DFT results

r2SCAN run on SrCuAgGe2 (I-4m2) finished: real part of the dielectric function at 633 nm = 2.6, imaginary part of the dielectric function at 633 nm = 7.5
r2SCAN run on Ru3W (P63/mmc) finished: real part of the dielectric function at 633 nm = 10, imaginary part of the dielectric function at 633 nm = 37